oxygen vacancy in low-density amorphous InGaZnO4 (5.24 g/cm³), 168-atom sample no. 6 by HSE06 (relaxed in HSE06) (remark: a learned potential made the glass; not checked against measurements; the RPA puts such levels lower in energy) => depth of the thermodynamic transition level ε(+2/0) below the CBM, using the most stable site for each charge 0.14 eV
O vacancy in amorphous In2O3 (in cells of 150 atoms), mean over sites by r2SCAN (remark: a learned potential made the glass; not checked against measurements; the RPA puts such levels lower in energy; leaves out sites that trap nothing, so probably too deep for the whole film; some of its traps are shallow in r2SCAN, and may ionise in a larger cell) => (+2/0) transition level below the conduction band -1.14 eV, EC − ε(+2/0) after any downhill hop in each charge state -1.25 eV
self-trapped holes (a peroxide at charge +2) in amorphous Ga-Zn oxide (Ga:Zn = 5:1), on atoms within a few Å of an O site at the top of the valence band, originally bonded to Ga at 1.82 Å, Ga at 1.86 Å, Ga at 1.92 Å by DD-PBE0 (remark: a learned potential made the glass; not checked against measurements, and a related check on crystals missed; one site in one model) => (+2/0) transition level below the conduction band 3.17 eV, (+2/0) transition level above the valence band 1.68 eV
monoclinic HfO2, Zr_Hf center by DD-RSH-CAM (remark: less sure for a partly filled d or f shell; a charge may not be stable) => (-1/-2) double acceptor level below the conduction band 0.22 eV
F occupying the oxygen site in amorphous 3:1:2 In-Ga-Zn oxide, at an O site originally bonded to In at 2.08 Å, In at 2.16 Å, In at 2.20 Å, In at 2.28 Å by HSE06 (relaxed in HSE06) (remark: a learned potential made the glass; not checked against measurements; one site in one model; one of its charges may have a lower form) => (+1/-1) transition level below the conduction band -0.67 eV
interstitial H in amorphous Ga-Sn oxide (Ga:Sn = 1:1), mean over sites by HSE06 (relaxed in HSE06) (remark: a learned potential made the glass; not checked against measurements; the RPA puts such levels lower in energy) => (+1/-1) transition level below the conduction band minimum (only hydride configurations counted for charge -1) -0.99 eV
interstitial O2 molecule in a-GaZnO with Ga:Zn = 2:1, mean over sites beside voids by DD-PBE0 (remark: a learned potential made the glass; not checked against measurements, and a related check on crystals missed) => (0/-2) transition level below the conduction band 1.48 eV, (0/-1) acceptor level below the conduction band 1.55 eV, (-1/-2) double acceptor level below the conduction band 1.41 eV
a vacancy of B beside O on N's site in free-standing monolayer h-BN by HSE06 (remark: the conduction band edge is a weakly bound state; an unsure charge correction; such values missed their lab check) => (-1/-2) double acceptor level below the conduction band -0.56 eV
substitutional Cl on the O site in amorphous In-Zn-O (In:Zn = 1:5), at an O site originally bonded to In at 2.04 Å, In at 2.08 Å, In at 2.13 Å by HSE06 (relaxed in HSE06) (remark: a learned potential made the glass; not checked against measurements; one site in one model; the ion has left its site, so it's more like an interstitial near a neutral vacancy) => (+1/-1) transition level below the conduction band -0.45 eV
O_i in a-In-Zn-O (In:Zn = 5:1), at a site where it rests at charge 0 as a peroxide ion, with O bonded to In at 2.31 Å, In at 2.36 Å, In at 2.42 Å, and O bonded to Zn at 2.06 Å, In at 2.20 Å, In at 2.39 Å by HSE06 (relaxed in HSE06) (remark: a learned potential made the glass; not checked against measurements, and a related check on crystals missed; one site in one model; a lower form of another sort isn't counted) => (0/-1) acceptor level below the conduction band -0.22 eV, (-1/-2) double acceptor level below the conduction band 0.89 eV
substitutional F on the O site in amorphous In-Ga-O (In:Ga = 1:5), at an O site originally bonded to Ga at 1.84 Å, Ga at 1.87 Å, In at 2.09 Å by DD-PBE0 (remark: a learned potential made the glass; not checked against measurements; one site in one model; one of its charges may have a lower form; includes a lasting rearrangement of the glass) => (+1/-1) transition level below the conduction band -0.10 eV
N occupying the oxygen site in amorphous 4:1:1 In-Ga-Zn oxide, at an O site originally bonded to In at 2.04 Å, In at 2.09 Å, In at 2.12 Å by HISS (remark: a learned potential made the glass; not checked against measurements, and a related check on crystals missed; a single hole may be bound too weakly; one site in one model) => (+1/0) donor level below the conduction band 0.88 eV, (+1/0) donor level above the valence band 2.32 eV